DFT results

r2SCAN run on Ag₂HgGeSSe₃ (space group Cm) finished: lowest zone-centre optic mode frequency (negative when imaginary) = 17.88 1/cm
HSE06+D3(BJ) run on ZrTe₂ (space group R3̄m), +1% biaxial strain in the (0001) plane finished: lowest zone-centre optic mode frequency (negative when imaginary) = 105.3 1/cm
LDA run on GaI (space group C2/m) finished: lowest zone-centre optic mode frequency (negative when imaginary) = -31.59 1/cm
LDA run on Mg7Sn (space group Fm-3m) finished: lowest zone-centre optic mode frequency (negative when imaginary) = 94.71 1/cm